single Ru interstitial in H-free a-SiOC containing 9% C, +1 charge state, Fermi level at the middle of the gap, averaged over supercells using the most stable site in each; HSE06 on r²SCAN geometries (remark: not checked against measurements; the glass is a bond-switching model); solution energy (against a free Ru atom) -1.52 eV
porous low-k organosilicate glass (SiCOH) with two methyl groups per three Si atoms (simulated as Si27C18O45H54), one Kr atom, deepest energy well in a single cell, centered 2.85 Å from the closest atom of the undisturbed matrix, with a closest contact of 3.07 Å between Kr and H; r²SCAN+rVV10 (remark: not checked against measurements; the glass is a bond-switching model); solution energy (from the free gas, negative if bound) -0.24 eV; zero-point correction to the solution energy 0.01 eV
Ni [Fm-3m], interstitial H, ferromagnetic, most stable site, H taken from H2 gas; PBEsol on rescaled RPBE geometries; solution energy (without zero-point energy) -0.11 eV; solution energy (with zero-point energy from RPBE) -0.09 eV
Rh_i in amorphous TaN, relaxation started from the biggest holes in the network, averaged over sites; r²SCAN (remark: not checked against measurements; a learned potential made the glass); solution energy (against bulk Rh) 0.38 eV
W [Im-3m], F trapped at a vacancy, F next to 5 W, including the vacancy's formation, F taken from F2 gas; r²SCAN (remark: not checked against measurements); solution energy (without zero-point energy) 2.23 eV; solution energy (with zero-point energy) 2.24 eV
AlNi [Pm-3m, no. 221], interstitial carbon atom (C_i), energetically most favorable site, C supplied by CH4 precursor, H2 given off; RPBE on rescaled r²SCAN geometries (remark: not checked against measurements); solution energy (without zero-point energy) 4.30 eV; solution energy (with zero-point energy from r2SCAN) 3.77 eV
Zr [P63/mmc, no. 194], N bound to a monovacancy, N adjacent to 5 Zr, relative to the vacancy-free host and N2 gas; RPBE on rescaled r²SCAN geometries (remark: not checked against measurements; a site further from the vacancy may bind it more); solution energy (without zero-point energy) -0.85 eV; solution energy (with zero-point energy from r2SCAN) -0.84 eV
amorphous Nb2O5, one Ne atom, at one cell's lowest site, centred 2.75 Å from the nearest atom of the undisturbed glass, closest contact Ne to O 2.81 Å; rev-vdW-DF2 on r²SCAN+rVV10 geometries (remark: not checked against measurements; a learned potential made the glass); solution energy (from the free gas, negative if bound) -0.04 eV